Computed values

Crystal  Symmetry  Functional  Remark  Calculated E_gap [eV]
Ni8AuCoV2  No. 115  MVS  doubtful  0.00
ordered In0.625Ga0.25Al0.125N  No. 156  PBE0  -  1.86